First-principles data

r²SCAN+rVV10 gives Y$_3$LiSiSe$_6$S (P6$_3$) (remark: without LO-TO splitting) a highest-frequency Γ mode without LO–TO splitting of 519 cm⁻¹.

r2SCAN meta-GGA predicts that Mo$_3$Na$_4$O$_{10}$Cl$_2$ (Fmm2) has a density ρ of 3.54 g/cm3, an energy relative to competing phases of 76 meV/atom and an E$_{coh}$ of 4.83 eV/atom.